hcp Co, (0001)-oriented surface, 6.0 Å film / r2SCAN meta-GGA / N(E) within ~0.2 eV of EF 1.004 states/eV per atom / spin polarization near EF -75.31 % / largest on-site spin moment 1.988 μB / orbital part of the moment on the most strongly magnetic element 0.087 μB
WCoPt [Imm2], (010) surface, 9.2 Å film / LDA+SOC / magnetic moment 0.19 Bohr magnetons per atom
V3W6Cr2 [C2/m], (110)-oriented surface, 4.2 Å film / PET-OMat-S (machine-learned potential) / surface energy per unit area 3.03 J m-2
W4MoSi10 [C2/m] / r²SCAN+rVV10 (remark: doubtful: it includes the strain energy of another functional's geometry) / E_form -0.37 eV per atom
Ba3SrNb2O9 [P-3m1], hydrogen atom occupying an oxygen lattice site (6-fold site), 1 in 18 / mBEEF / largest on-site spin moment 0.200 μB
orthorhombic perovskite KNbO3 / EV93 (remark: doubtful) / hole effective mass (harmonic mean over directions) 1.723 m_e
TaNbW2 [P4/mmm], (110) surface, 4.5 Å film / HSE06 hybrid DFT / computed bandgap energy 0.00 eV
Zr3Ti3GeSi2 [P31m], tantalum atom occupying a titanium lattice site, 1 in 9 / HSE06 hybrid DFT / N(E) within ~0.4 eV of EF 0.410 states/eV per atom
VGaF6 [P-1] / HSE06 hybrid DFT / magnetic moment 0.25 Bohr magnetons per atom
Ga8P3As5 [Cm], neutral phosphorus vacancy (site 1 of 3), 32-atom cell, from the pure elements / MACE-MPA-0 (machine-learned potential) / E_form 2.80 eV
Mn5Co2 [C2/c] / MEAM (force field) / B0 156 GPa
BaVNiAs2 [I-4m2] / DFT (PBEsol) / magnetic moment 0.20 Bohr magnetons per atom
Hf2Zr5C7 [R-3m], neutral zirconium vacancy (site 1 of 3), 42-atom cell / HSE06 hybrid DFT / N(E) within ~0.4 eV of EF 0.221 states/eV per atom
Ag2GaBO4 [I-4] / r²SCAN+rVV10 / electron effective mass m* 0.31 m_e
Pt4Ag, (101)-cut slab, about 10 Å thick ({531} on the underlying cubic axes), with Pd for the outermost Pt / HISS / electron work function 4.84 eV
Ga6Sn [P4/nbm] / HSE06 hybrid DFT (remark: doubtful: it includes the strain energy of another functional's geometry) / E_form 0.08 eV per atom